{"formula": "TlAgPu2Cl8", "sg": "P2/m", "xc": "r2SCAN+rVV10 shifted to the HSE06 gap", "refractive index in the long-wavelength limit": 1.80, "high-frequency dielectric constant ε_∞": 3.23, "RI at 589 nm": 1.83, "long-wavelength birefringence": 0.090, "birefringence Δn at 589 nm": 0.101, "Abbe number": 37}
{"formula": "SrSn2F6", "sg": "C2/c", "xc": "DFT (r2SCAN)", "electron DOS mass m_de [mₑ]": 2.6, "effective density of states in the conduction band at 300 K [per cm³]": 1e+20, "CB1–CB2 separation [eV]": 0.09, "m_h [mₑ]": 2.9, "hole density-of-states effective mass [mₑ]": 5.4, "effective valence band density of states (300 K) [per cm³]": 3.2e+20}